* Ti3Te4 (titanium telluride) in C2/m, no. 12: r2SCAN+rVV10 per-atom electron population of the occupied Ti(3d) states 2.9, Ti 3d-band center vs. EF (occupied states) -1.88 eV, per-atom electron population of the occupied Te(5s) states 1.8, Te 5s-band center vs. EF (occupied states) -11.76 eV, per-atom electron population of the occupied Te(5p) states 4.5, Te 5p-band center vs. EF (occupied states) -3.44 eV